First-principles data

SOGGA run on Sr2NiH5 (space group I4mm), (100) surface, 10.3 Å film finished: workfunction = 2.2 eV
DFT-HSE06 run on Be2Zr (space group P6/mmm), (11-20) surface, 9.5 Å film finished: workfunction = 3.9 eV
DFT-HSE06 run on BaCaAu2 (space group P4/mmm), (110)-oriented surface, 8.0 Å slab finished: workfunction = 2.5 eV
mBEEF run on GaSe, bismuth replacing selenium (Bi_{Se}) in a sheet, substituted fraction x = 1/18 (remark: doubtful) finished: workfunction = 5.8 eV